Simulation summary

## Ba3B2Hf3O12 [P-62m, #189]
SevenNet-0 (machine-learned potential) results
elastic stiffness c44: 31.23 GPa
Poisson's ratio νH in the Hill approximation: 0.330
polycrystalline longitudinal elastic wave velocity vl: 5.535 km/s
polycrystalline transverse sound velocity: 2.788 km/s
ΘD (elastic): 381.2 K

## SrFeCoP2 [I-4m2]
DFT-PBEsol results
formation enthalpy: -0.9 eV/atom